First-principles data

gaseous WOCl4(AsH3); PBE0-D3(BJ); distance from the central W to the ligand O atom 1.668 angstrom; distance from the central W to the ligand Cl atom 2.300 angstrom; distance from the central W to the ligand As atom 3.007 angstrom; q<sub>IAO</sub> of the central W 1.49 e; QTAIM atomic charge q(W) at the central atom 2.66 e
beta-Si<sub>3</sub>N<sub>4</sub>, N<sub>i</sub>, total spin moment of 0 μB in the -1 charge state and 1 μB in the -2 charge state, with a metastable structure in the -1 charge state; HISS (remark: one charge is never the lowest (negative U); this method missed its lab check); ε(-1/-2) − E<sub>v</sub> 4.93 eV; E<sub>c</sub> − ε(-1/-2) 1.69 eV
CH<sub>3</sub>CH(CH<sub>3</sub>)OH(ads) → CH<sub>3</sub>CH(CH<sub>3</sub>)O(ads) + H(ads) on the Mo(110) surface; RPBE//rev-vdW-DF2 (remark: not checked against measurements); reaction energy for separately adsorbed reactants and products -1.34 eV
the aqueous cleavage of the Ge-Si bond of GeH-Si at a corner of a ten-atom cage cut from silicon and capped with H, as on a (111) face, with Si elsewhere (a cluster model of SiGe) by OH⁻, 3 further explicit waters, etchant at 1 mol/L, direct path with no adduct; LC-ωPBE-D3(BJ)/SMD//B3LYP-D4 (remark: this method missed its lab check; ωB97M-V's barriers for Ge and SiGe are far above those from measured etch rates); Gibbs energy of activation at 25 °C taken as the largest increase from the reactants or any preceding minimum 146.9 kJ/mol; log10 of the pseudo-first-order Eyring rate constant per bond in s⁻¹ at 25 °C and 1 mol/L etchant -12.9
OH-terminated amorphous HfO<sub>2</sub> (6.7 OH nm⁻²), H2 adsorbed on a full inhibitor layer of (dimethylamino)trimethylsilane (bound by SiMe3(NMe2) + H* → SiC3H9* + C2H7N; 2.5 per nm²), supercell area 1.19 nm², p<sub>gas</sub> = 10 Pa; transition-state theory on r2SCAN+rVV10 (remark: this method missed its lab check on layers' densities and losses; one patch of a glass that a learned potential made); log10(θ) at adsorption-desorption equilibrium for the intact molecule, 250 °C, reactions ignored -7.8
reaction Ru(cyclo[C(CH2)CHCHCHCH])(MeCp)* → Ru(MeCp)* + cyclo[C(CH2)CHCHCHCH]* on Ru(0001); harmonic transition-state theory on optB88-vdW//rev-vdW-DF2 (remark: the same calculation in rev-vdW-DF2 missed its lab check on barriers); log10 of the forward rate coefficient in s⁻¹ at 200 °C 13.0; log10 of the forward rate coefficient in s⁻¹ at 300 °C 13.1; log10 of the forward rate coefficient in s⁻¹ at 400 °C 13.1; log10(k<sub>rev</sub>/s⁻¹) at 300 °C, per site at unit coverages 4.0
amorphous Al2O3 with 7.2 OH per nm², reaction O-H* + Si2H6 → O-SiH3* + SiH4, 1.11 nm² cell, gas at 10 Pa; transition-state theory on ωB97M-V//r2SCAN+rVV10 (remark: r2SCAN+rVV10 missed its lab check on sticking probabilities; includes a surface proton's move; one patch of a glass that a learned potential made; other bonds change too; the slab has a lower form); common logarithm of the net per-site reaction rate in s⁻¹ at 150 °C, competition from other reactions ignored -4.1; common logarithm of the net per-site reaction rate in s⁻¹ at 250 °C, competition from other reactions ignored -3.3; common logarithm of the net per-site reaction rate in s⁻¹ at 350 °C, competition from other reactions ignored -2.8; common logarithm of the net per-site reaction rate in s⁻¹ at 450 °C, competition from other reactions ignored -2.4
amorphous In-Zn oxide (In:Zn = 1:1), Zn atom (bonded to 4 O; 3.78 Å from the defect) at interstitial H (charge -1; as a hydroxyl; nearest metals In at 2.7 Å, In at 2.7 Å, In at 2.9 Å, In at 3.1 Å and Zn at 3.1 Å); r2SCAN (remark: such values missed their lab check; a learned potential made the glass; it may ionize in a larger cell; metals trap two of the electrons, and in HSE06 such forms are almost never as stable as charge +1; includes a lasting rearrangement of the glass); electric quadrupole interaction constant C_Q(⁶⁷Zn) 9.3 MHz; quadrupolar asymmetry 0.73